Computed values

When a stannite Ag<sub>2</sub>ZnSnS<sub>4</sub>(001)/tetragonal AgTcO<sub>4</sub>(001) junction is calculated with r2SCAN+rVV10, the work of separation is 0.52 J/m2, the minimum interfacial distance is 2.39 Å and the interface dipole potential is -0.78 eV. When an orthorhombic Pd<sub>3</sub>B(110)/rhombohedral B(01-12) junction is calculated with r2SCAN+rVV10 (remark: this method failed a lab check: work of separation), the work of separation is 3.41 J/m2. We ran r2SCAN+rVV10 on a tetragonal Ti<sub>5</sub>Si<sub>4</sub>(001)/tetragonal Sr<sub>4</sub>P<sub>2</sub>O(001) junction (remark: this method failed a lab check: work of separation) and found that its work of separation is 1.86 J/m2. We ran r2SCAN+rVV10 on the interface between Na(110) and B-terminated ZrB<sub>2</sub>(0001) and found that its work of separation is 2.38 J/m2, its min(W<sub>sep</sub>, 2γ_metal) is 0.53 J/m2, its contact angle θ is 0 deg and its interfacial separation is 1.99 Å. We ran r2SCAN+rVV10 on a hexagonal Nd(0001)/A15 Nb<sub>3</sub>Te(111) junction and found that its work of separation is 2.72 J/m2, its minimum interfacial distance is 2.79 Å and its ΔΦ (Nd relative to Nb<sub>3</sub>Te) is -0.30 eV. We ran r2SCAN+rVV10 on a η′-Cu<sub>6</sub>Sn<sub>5</sub>(001)/hexagonal TaB<sub>2</sub>(10-11) junction and found that its work of separation is 2.10 J/m2, its minimum interfacial distance is 2.06 Å and its ΔΦ (Cu<sub>6</sub>Sn<sub>5</sub> relative to TaB<sub>2</sub>) is 0.00 eV. When the interface between Sn(100) and C54-structured TiSi<sub>2</sub>(111) is calculated with r2SCAN+rVV10, the work of separation is 1.20 J/m2, the min(W<sub>sep</sub>, 2γ_metal) is 1.19 J/m2, the contact angle θ is 0 deg and the interfacial separation is 1.97 Å. When a 1T'-MoTe<sub>2</sub>(001)/CrB-type NiB(010) junction is calculated with r2SCAN+rVV10, the work of separation is 0.74 J/m2, the minimum interfacial distance is 2.52 Å and the ΔΦ (MoTe<sub>2</sub> relative to NiB) is -0.46 eV.